[HSE] Y6RuI10 [P-1], neutral O interstitial, 34-atom cell: M_tot per cell = 0.000 μ_B, maximum local spin moment = 0.255 μ_B
[HISS] CdS2TeZn2 [P3m1]: calculated minimum direct band gap = 1.511 eV, hole eff. mass (directional harmonic avg.) = 0.310 m₀
[r²SCAN] Cs2MnO4Rb(100) slab [Imm2], 6.3 Å film: maximum local spin moment = 1.540 μ_B
[BEEF-vdW] Cu2Li2O6Te [C2/m], Hg-for-Li substitution, 1 in 8 (remark: doubtful): M_tot per cell = 0.063 μ_B, maximum local spin moment = 0.519 μ_B
[PET-OMAD-S (machine-learned potential)] As6GeMg4P2Si3 [P1]: mean atomic volume = 23.0 Å^3/atom
[GGA-PBEsol] Ir2CuZn [P4mm], (110) surface, 7.7 Å film: DOS near EF (about ±0.2 eV) = 0.727 states/eV per atom
[r²SCAN] CoGeMn(10-10) slab [P-62m], 15.8 Å film: DOS near EF (about ±0.2 eV) = 0.251 states/eV per atom, spin polarisation near the Fermi level = 24.02 %, maximum local spin moment = 3.996 μ_B
[DFT-LDA] Ag2GeS4Sb(110) slab [Pmn21], 10.3 Å film: IP = 5.15 eV
[GGA-PBEsol] ScGaSi2O7 [C2]: low-frequency dielectric constant = 10.6
[HSE] MgLa2Y [P4mm]: DOS near EF (about ±0.2 eV) = 1.070 states/eV per atom, average electron speed at the Fermi level = 3.317 10⁵ m/s
[HSE] alpha′-gallium sesquisulfide [Cc], Na-for-Ga substitution (site 1 of 2), 6.25% Na: lattice parameter a = 11.60 angstrom, unit-cell edge length b = 6.431 angstrom, unit cell dimension c = 7.047 angstrom, average nearest-neighbor distance at the 4-coordinate dopant site = 2.670 angstrom, change in cell volume per atom = 1.545 %
[MACE-MPA-0 (machine-learned potential)] Mg2SrY [P4/mmm]: bulk modulus B0 = 29 GPa
[HSE] CuGeSr [P4/nmm], neutral Cu vacancy, 24-atom cell, from the pure elements (remark: doubtful: it includes the strain energy of another functional's geometry): ΔEf = 1.10 eV
[HSE06+D3(BJ)] TaS5 [P21/m]: DOS near EF (about ±0.4 eV) = 0.204 states/eV per atom
[HSE12s] Co3Ta(100) slab [I4/mmm], 9.0 Å film: calculated VBM–CBM gap = 0.00 eV
[GGA-PBEsol] InMg3Pd(110) slab [C2/m], 8.3 Å film: γ_surf = 0.89 J m-2
[PET-OMAD-S (machine-learned potential)] Hg2SiTe4 [I-42m], neutral Hg vacancy, 35-atom cell, from the pure elements: ΔEf = 1.01 eV
[vdW-DF3-opt2] C4Nb3Ta5 [Cm], W-for-Nb substitution (site 1 of 3), 16.7% W: DOS near EF (about ±0.4 eV) = 0.348 states/eV per atom
[GGA-PBEsol] orthorhombic GdO3Ti(001) slab, 10.7 Å film: DOS near EF (about ±0.2 eV) = 0.738 states/eV per atom, spin polarisation near the Fermi level = -70.83 %, maximum local spin moment = 6.826 μ_B
[MS1] Ag4CaMg2Sr [Pmm2]: DOS near EF (about ±0.4 eV) = 0.449 states/eV per atom
[r2SCAN+SOC] C5PtTi7 [R-3m], middle pair: DOS near EF (about ±0.4 eV) = 0.493 states/eV per atom
[HSE] Al2As3BIn2P2 [Cm]: calculated VBM–CBM gap = 0.98 eV
[BEEF-vdW] B2CaGa2O7 [R-3c] (remark: doubtful: it includes the strain energy of another functional's geometry): E_form = -2.39 eV/atom
[PET-MAD-S 1.6+D3(BJ) (machine-learned potential)] Ga3In2N7Sc2 [Cm]: mean atomic volume = 10.8 Å^3/atom